Simulation summary

RbYSe₂O₆ (#62) / HSE / calculated smallest direct gap: 5.77 eV / calculated E_g^SOC: 5.74 eV
GaIn₂TlSe₄ (#23) / HSE / calculated smallest direct gap: 0.71 eV / calculated E_g^SOC: 0.59 eV